DFT results

Calculations on NbMoRh6 (#123) with r2SCAN yield a σ_abs/V for a small spherical nanoparticle in water at λ = 400–700 nm of 6.0 μm²/μm³ and a σ_abs/V for a small spherical nanoparticle in water at λ = 700–1350 nm of 2.2 μm²/μm³.